First-principles data

InHCl (I4/mmm), at 4 GPa | PET-OMAD-S (machine-learned potential) (remark: without LO-TO splitting) | highest Γ-point phonon frequency: 4017 cm-1
Bi<sub>2</sub>Ga<sub>3</sub>CuSe<sub>2</sub> (P-4m2, no. 115) | PET-OMat-S (machine-learned potential) (remark: without LO-TO splitting) | highest Γ-point phonon frequency: 202 cm-1
Co4PdPt3 (I4/mmm) | PBEsol+DMFT | maximum long-time d-shell magnetic moment in the paramagnetic phase: 1.547 μ_B | largest instantaneous d-shell moment m<sub>inst</sub>: 1.893 μ_B | quasiparticle mass renormalisation: 3.996
Cs2Rb2OAt2 (I4/mmm) | PBE0 | computed band gap: 2.7 eV
PbNa<sub>2</sub>OTe (P4/mmm, no. 123) | evGW0@r2SCAN | computed lowest direct band-gap energy E<sub>dir</sub>: 0.268 eV | median optical transition energy: 2.422 eV
AuPtRhZr (Pmmm, no. 47) | DFT (LDA) | softest optical mode frequency at q = 0 (negative if unstable): 110.0 cm-1
WNa<sub>3</sub>O<sub>3</sub>F<sub>3</sub> (R3, no. 146) | DFT (LDA) | mean high-frequency relative permittivity: 2.511 | directionally averaged long-wavelength refractive index: 1.585 | refractive index difference n<sub>e</sub> − n<sub>o</sub>: -0.086
Ga<sub>2</sub>AgCuO<sub>4</sub> (P2/m, no. 10) | DFT-r2SCAN | formation energy per atom: -1.5 eV/atom